First-principles data

- Cu₂LaMg (P6₃/mmc, No. 194), (10-10)-oriented surface, 4.0 Å thick film: r2SCAN (remark: doubtful) D(E) averaged from about 0.2 eV below to about 0.2 eV above E_F 0.934 states/eV per atom
- Cd₆S₅Se (R3, No. 146), neutral Se-on-S antisite (Se_{S}) (site 1 of 3), 24 atoms/cell: HSE06 average outward displacement of the defect's nearest neighbors 0.084 Å, maximum atomic displacement in the host lattice 0.090 Å
- Na2TiGeO5 (P4/nmm), neutral H interstitial, 36-atom cell: PBEsol total spin moment per cell 1 μ_B, largest on-site spin moment 0.336 μ_B
- AgCl₆Fr₂Sc (Fm-3m, No. 225), (110)-oriented surface, 7.3 Å thick film: HSE06 computed smallest direct gap 4.840 eV
- Al₂Ir₂NiZnZr₃ (Amm2, No. 38), (010)-oriented surface, 6.1 Å thick film: HSE06 computed E_g 0.00 eV
- Fe4CoPd2Ni (P4mm), (110) surface, 7.5 Å film: PBEsol magnetic moment per atom 1.85 μ_B/atom
- HfTa3Si2 (Fmm2): PET-OMAD-S (machine-learned potential) (remark: without LO-TO splitting) highest-frequency Γ mode without LO–TO splitting 391 cm-1
- Ga₃PtY₄ (P1, No. 1), neutral native Pt interstitial (Ptᵢ), relative to the pure elements, supercell of 32 atoms: SevenNet-l3i5 (machine-learned potential) defect formation energy -0.10 eV
- BrFOSn₂ (Cmme, No. 67), (110)-oriented surface, 10.3 Å thick film: r²SCAN+D3(BJ)-ATM valence band maximum below the vacuum level 5.48 eV
- Co₂RuSc₃Sn₃ (P-62m, No. 189), (10-10)-oriented surface, 6.4 Å thick film: PBEsol magnetic moment per atom 0.00 μ_B/atom
- Al₅As₆In (C2, No. 5), neutral As-on-In antisite (As_{In}), relative to the pure elements, supercell of 48 atoms: MACE-MPA-0+D3(BJ) (machine-learned potential) defect formation energy 1.13 eV
- Mo₃S₉SeW₂, neutral Se-on-S antisite (Se_{S}) (site 1 of 9) in a sheet, 30 atoms/cell: HSE06 (remark: doubtful) CBM depth below vacuum 3.78 eV
- Al₂AsIn₂Sb₃ (P1, No. 1), neutral native As interstitial (Asᵢ), relative to the pure elements, supercell of 32 atoms: PET-OMat-S (machine-learned potential) defect formation energy 1.56 eV
- Ni₄Pd₂Pt (R3m, No. 160): r2SCAN lattice parameter a 2.667 Å, c lattice constant 43.92 Å, density 11.84 g cm⁻³, nearest-neighbor distance averaged over all atoms 2.563 Å, shortest interatomic distance d_min 2.434 Å
- LaOsGe3 (I4mm), (100) surface, 4.4 Å film: r²SCAN+D3(BJ) surface formation energy 1.43 J m-2
- cubic monocalcium silicate perovskite (Pm-3m, No. 221): LDA (VWN) computed widest gap in the density of states around E_F 3.887 eV, computed energy gap between occupied and unoccupied states 3.887 eV
- YMoN3 (P21/m), (010) surface, 3.6 Å film: HSE06 surface formation energy 1.03 J m-2
- HfScTe₄ (P2/m, No. 10), isolated sheet, layer number N = 1: LDA work function 5.68 eV
- CuSc₃Si₂Zn₃ (P-62m, No. 189): PET-OMat-S (machine-learned potential) (remark: without LO-TO splitting) highest-frequency Γ mode without LO–TO splitting 326 cm-1
- BFeSr (P4/nmm, No. 129), (100)-oriented surface, 5.5 Å thick film: HSEsol (remark: doubtful: it includes the strain energy of another functional's geometry) surface formation energy 1.27 J m-2
- Ag₂Ca₃Mg (P4/mmm, No. 123), (101)-oriented surface, 10.4 Å thick film: r2SCAN D(E) averaged from about 0.2 eV below to about 0.2 eV above E_F 0.716 states/eV per atom
- HfCuGe2 (P4/nmm), (100) surface, 7.5 Å film: HSE06 work function 4.43 eV
- scheelite-type CaMoO4 (I41/a), Pd substituting for Ca, 1 in 4: r²SCAN+rVV10 total spin moment per cell 2 μ_B, largest on-site spin moment 1.354 μ_B
- CdO₂Zn (Pna2₁, No. 33), (010)-oriented surface, 6.9 Å thick film: LDA valence band maximum below the vacuum level 6.13 eV